When SmZrF7 in P21/c is calculated with r²SCAN shifted to the HSE06 gap, the RI (long-wavelength limit) is 1.48, the optical dielectric constant is 2.20, the n at 589 nm is 1.49, the long-wavelength Δn is 0.011, the birefringence value (Δn) at λ = 589 nm is 0.011 and the constringence is 82. We ran r²SCAN+rVV10 shifted to the HSE06 gap on CsAgCaCl₄ (cesium silver calcium chloride) in P2₁/m and found that its RI (long-wavelength limit) is 1.72, its optical dielectric constant is 2.95, its n at 589 nm is 1.74, its long-wavelength Δn is 0.042, its birefringence value (Δn) at λ = 589 nm is 0.045 and its constringence is 42. We ran r²SCAN+rVV10 shifted to the HSE06 gap on Ba₄TiP₄ (barium titanium phosphide) in P-43n and found that its RI (long-wavelength limit) is 2.85, its optical dielectric constant is 8.14, its n at 589 nm is 3.73, its direct absorption onset at α = 1 μm⁻¹ is 1.71 eV, its calculated offset of the absorption onset above the band gap is 0.03 eV and its direct absorption onset at α = 10 μm⁻¹ is 1.96 eV. When KTlTeSe4 in Cm is calculated with r²SCAN+rVV10 shifted to the HSE06 gap, the RI (long-wavelength limit) is 3.23, the optical dielectric constant is 10.4, the n at 589 nm is 3.85, the long-wavelength Δn is 0.345, the birefringence value (Δn) at λ = 589 nm is 1.337 and the direct absorption onset at α = 1 μm⁻¹ is 1.51 eV.